First-principles data

| crystal | symmetry | case | method | remark | result |
|---|---|---|---|---|---|
| Mo3VSe4Te4 | P3m1 | - | rSCAN | - | largest spin moment on one atom 1.079 μB |
| LiMnCl3 | R-3 | - | SevenNet-0 (machine-learned potential) | - | elastic constant C44 2.72 GPa; highest zone-centre vibration of the computed cell 231.6 cm⁻¹; Poisson's ratio (Hill average) 0.357; longitudinal speed of sound in a polycrystal 3.112 km/s; transverse speed of sound in a polycrystal 1.468 km/s; elastic Debye temperature 177.9 K |
| NiAl2O4 | I41/amd | Na substituting for Ni, 1 in 4 | DFT-PBEsol | - | substitution energy -1.76 eV |
| CrCo2 | Cmcm | - | PET-OMat-S (machine-learned potential) | without LO-TO splitting | top optical phonon 289 cm⁻¹ |